## amorphous HfO$_{2}$ surface bearing 6.7 OH groups per nm², HfCl4 adsorbed on a full inhibitor layer of phenylphosphonic acid (bound by PhPO3H2 + OH* → PC6H5O3* + H* + H2O; 3.3 per nm²), less one molecule per cell,, simulation cell cross-section 1.19 nm²
optB88-vdW//r²SCAN+rVV10 results
remark: not checked against measurements; includes a rearrangement of the surface; one patch of a glass that a learned potential made
molecular adsorption energy (negative if bound): -1.65 eV

## clean TiN (100) facet, reaction Ru(EtCp)2 → C14H17Ru* + H* (by C-H scission, on the surface's metal atoms; Ru(EtCp)2 = bis(ethylcyclopentadienyl)ruthenium) at a full inhibitor layer of 1-octanethiol (bound by OctSH → C8H17S* + ½ H2; 5.6 per nm²), 1.78 nm² periodic slab, gas held at 10 Pa
transition-state theory on r²SCAN+rVV10 results
remark: not checked against measurements; from a constrained structure, not a true saddle; with estimated vibrations
log10 of the reaction probability per collision (250 °C): -67.4